{"compound": "Lu2C", "space_group": "P-3m1", "method": "LDA+SOC", "density of electronic states g(E) within roughly 0.2 eV on either side of the Fermi level [states/eV per atom]": 0.831, "⟨vF⟩ [10⁵ m/s]": 2.213}
{"compound": "Nb3Mo2Ru", "space_group": "P4/mmm", "system": "lattice fixed to that of V3Mo2Ru", "method": "TPSS", "density of electronic states g(E) within roughly 0.2 eV on either side of the Fermi level [states/eV per atom]": 0.597}
{"compound": "Ru3Al5", "space_group": "Amm2", "system": "lattice fixed to that of Ag3Al5", "method": "HISS", "density of electronic states g(E) within roughly 0.2 eV on either side of the Fermi level [states/eV per atom]": 0.364}
{"compound": "HfIn2Al", "space_group": "I-4m2", "method": "LDA", "density of electronic states g(E) within roughly 0.2 eV on either side of the Fermi level [states/eV per atom]": 0.322, "⟨vF⟩ [10⁵ m/s]": 6.772}
{"compound": "YAu5", "space_group": "P6/mmm", "method": "LDA (VWN)", "density of electronic states g(E) within roughly 0.2 eV on either side of the Fermi level [states/eV per atom]": 0.413}
{"compound": "HfNiPtPd", "space_group": "Pmmm", "method": "r2SCAN", "density of electronic states g(E) within roughly 0.2 eV on either side of the Fermi level [states/eV per atom]": 0.184, "⟨vF⟩ [10⁵ m/s]": 3.347, "Drude plasma energy ħω_p averaged over directions [eV]": 2.531, "directionally averaged resistivity–mean free path product [10⁻¹⁶ Ω m²]": 54.49}
{"compound": "BaMnP", "space_group": "P4/nmm", "method": "optB88-vdW", "density of electronic states g(E) within roughly 0.2 eV on either side of the Fermi level [states/eV per atom]": 0.696, "spin polarisation of the electronic states near the Fermi level [%]": -34.03, "maximum atom-resolved spin moment [μB]": 1.679}
{"compound": "ZnNiP", "space_group": "I4/mmm", "system": "lattice fixed to that of MgNiP", "method": "PBEsol", "density of electronic states g(E) within roughly 0.2 eV on either side of the Fermi level [states/eV per atom]": 0.394, "Drude plasma energy ħω_p averaged over directions [eV]": 4.245, "bare in-plane plasma frequency ωp,ab [eV]": 4.474, "intraband plasma energy for polarisation parallel to the c axis [eV]": 3.746, "directionally averaged resistivity–mean free path product [10⁻¹⁶ Ω m²]": 15.72, "product of resistivity and electron mean free path in the ab plane [10⁻¹⁶ Ω m²]": 14.28}
{"compound": "Mg5Y", "space_group": "Cmmm", "system": "sheared by +3.6% between the [001] and [100] axes", "method": "revTPSS", "density of electronic states g(E) within roughly 0.2 eV on either side of the Fermi level [states/eV per atom]": 0.589, "strain energy [meV atom⁻¹]": 3.304, "τ_shear [GPa]": 1.228}
{"compound": "ScInGaAl", "space_group": "Pmmm", "method": "PBEsol", "density of electronic states g(E) within roughly 0.2 eV on either side of the Fermi level [states/eV per atom]": 0.428}
{"compound": "GeSi8C", "space_group": "R3m", "system": "at a pressure of 4 GPa", "method": "SG4", "density of electronic states g(E) within roughly 0.2 eV on either side of the Fermi level [states/eV per atom]": 0.103}
{"compound": "FeNi3Al4", "space_group": "P4/mmm", "method": "rev-vdW-DF2", "density of electronic states g(E) within roughly 0.2 eV on either side of the Fermi level [states/eV per atom]": 0.586}
{"compound": "YSi2", "space_group": "P6/mmm", "system": "+2.4% shear strain between [0001] and [1-100]", "method": "vdW-DF-cx", "density of electronic states g(E) within roughly 0.2 eV on either side of the Fermi level [states/eV per atom]": 0.577, "⟨vF⟩ [10⁵ m/s]": 6.953, "strain energy [meV atom⁻¹]": 1.515, "τ_shear [GPa]": 1.148}
{"compound": "YHf2N3", "space_group": "P-3m1", "method": "r2SCAN+SOC", "density of electronic states g(E) within roughly 0.2 eV on either side of the Fermi level [states/eV per atom]": 0.242}
{"compound": "NbNi2", "space_group": "Cmcm", "method": "r2SCAN", "density of electronic states g(E) within roughly 0.2 eV on either side of the Fermi level [states/eV per atom]": 0.549}
{"compound": "EuGe2-type BaSi2", "system": "biaxial ε∥ = -0.75%, (11-20) plane", "method": "PBEsol", "density of electronic states g(E) within roughly 0.2 eV on either side of the Fermi level [states/eV per atom]": 0.383, "⟨vF⟩ [10⁵ m/s]": 5.764, "Drude plasma energy ħω_p averaged over directions [eV]": 4.159, "strain energy [meV atom⁻¹]": 0.974, "mean biaxial stress (tension positive) [GPa]": -0.874}